1. clean, distorted cubic TaN(100) surface, surface Ta atom (bonded to 5 N, and to O of the adsorbate; 0.7 Å below the adsorbate-free surface's top heavy atom; one of 2 alike) beside intact adsorbed Mo(CO)6, θ = 0.65 nm⁻²: PBEsol ΔSCF on r2SCAN+rVV10 geometries (remark: its lab check passed, but had no case like this; the thin slab distorts; the surface is metastable, as it has a lower form; the slab is probably too thin, so it may be 0.4 eV off; its calibration, in a metal, may not carry over) core-level Ta 4f7/2 binding energy (from the Fermi level, calibrated to one measured line) 23.92 eV